First-principles data

According to PBEsol on HSE06 geometries, the V_O–Al_Si center in α-quartz silicon(IV) oxide (charge 0, spin 1/2, about C1 symmetry, nucleus: O with 1 Si at 1.60 Å and 1 Al at 1.68 Å, 3.35 Å from the atom with the most spin) (remark: this charge is never the stable one) has an isotropic ¹⁷O hyperfine coupling a of -22.3 MHz, an axial ¹⁷O hyperfine coupling b (A∥ = a + 2b) of -5.36 MHz, a quadrupole coupling eQVzz/h of ¹⁷O of -3.50 MHz and a net spin on the atom (in its Voronoi cell) of 0.038 electrons.